Simulation summary

[a collision-limit estimate on ωB97M-V//PBE0-D3(BJ)] the gas-phase reaction BMe2(CH2Ph) → BMe2 + CH2Ph (remark: not checked against measurements): log10(k∞,max/s⁻¹) at 200 °C = -23.2, log10(k∞,max/s⁻¹) at 300 °C = -15.6, log10(k∞,max/s⁻¹) at 400 °C = -10.3